First-principles data

RPBE predicts that an adsorbed Ta monomer on Cu(110) stretched biaxially by 3% (remark: the same calculation in r2SCAN+rVV10 missed its lab check on metal adatoms; the adatom is metastable, as it's lower once it enters or rearranges the surface) has an adsorption energy from the free atom (negative if bound) of -4.535 eV.